DFT results

GGA-PBEsol run on Ta3WAl12 (space group Immm), +3% biaxial strain in (001), no Poisson relaxation finished: density of states within about 0.4 eV of the Fermi level = 0.317 states/eV per atom, energy relative to the unstrained cell = 29.52 meV/atom, mean in-plane stress, positive in tension = 9.522 GPa